Calculated properties

Formula & Symmetry & Case & Method & Remark & γ$_{surf}$ [J/m²] & experiment \\
\hline
B1 MgO(110) surface & - & 17.9 Å slab & PBEsol & - & 2.4 & MgO (Fm-3m): surface energy = 1.2 J/m² (298 K) \\
rhombohedral ZnGaPS(11-20) surface & R3m, No. 160 & 7.6 Å slab & PBE & doubtful: it includes the strain energy of another functional's geometry & 0.6 & - \\
cubic BaCl2 & Fm-3m & (110) surface, 15.5 Å film & PBEsol+D3(BJ) & - & 0.5 & - \\
tetragonal PdAu$_2$(001) surface & I4/mmm, No. 139 & 12.1 Å slab & r2SCAN & - & 1.2 & - \\